Computed values

Crystal & Symmetry & Functional & Remark & Energy of mixing from BeCu2SiSe4 and BeAu2SiSe4 in the I-42m structure [meV/atom] \\
\hline
BeCuAuSiSe$_{4}$ & I-4 & r2SCANh & doubtful: the cell and its end members may not have kept one structure & 6.451 \\